DFT results

PBEsol predicts that BaLaAl2O6 (P4/mmm) has a volume of 11.3 Å³/atom.